First-principles data

Within G0W0 with spin-orbit coupling, Br2OSr2 (#72) is found to have a theoretical band gap of 5.50 eV.
AsAu3S3 (#164) was studied in HSE06, where its theoretical band gap equals 1.86 eV.
Within r2SCAN, RbNbO3 (rubidium niobate) (#227) is found to have a theoretical band gap of 3.56 eV.
Within HSE06, CsF4Mo (#14) is found to have a theoretical band gap of 4.04 eV.